{"compound": "oxygen difluoride", "space_group": "No. 41", "method": "the Bethe-Salpeter equation for an X-ray absorption spectrum (on r²SCAN's bands)", "cross-section at the first peak of the F K edge by the Bethe-Salpeter equation [Mb]": 5.35}